Computed values

According to DFT (r2SCAN), tetragonal Al2AsIn2P3 (P-4m2) (+3% strain along [110], no Poisson relaxation) has a calculated Eg^dir of 1.435 eV.